DFT results

With LDA on r2SCAN+rVV10 geometries, we obtain for an isolated slab with 6 metal-atom layers built from bulk ferroelectric Pca21 ZrO2 in the (010) orientation (polar c axis, +1.5% in-plane biaxial strain, unpassivated) (remark: not checked against measurements) an energy of the equally strained crystal that it was cut from relative to the bulk monoclinic (P21/c) phase without strain of 82.4 meV per cation.
With one-shot HSE06 on r2SCAN+rVV10 orbitals and geometries, we obtain for an isolated slab with 8 metal-atom layers built from bulk P42/nmc Hf0.5Zr0.5O2 in the (100) orientation (+1.5% equibiaxial strain, adsorbate-free, plane-by-plane Hf/Zr alternation, hkl relative to a 3.6 × 3.6 × 5.2 Å cell) (remark: not checked against measurements) an energy of the equally strained crystal that it was cut from relative to the bulk monoclinic (P21/c) phase without strain of 137.4 meV per cation.
Calculations on an antipolar Pbca HfO2 (100) slab in vacuum (6 cation layers) (planes indexed in a 10.0 × 5.2 × 5.0 Å lattice, strained by +3% along both in-plane axes, bare surfaces) with PBEsol on r2SCAN+rVV10 geometries (remark: not checked against measurements) yield an energy of the equally strained crystal that it was cut from relative to the bulk monoclinic (P21/c) phase without strain of 118.1 meV per cation.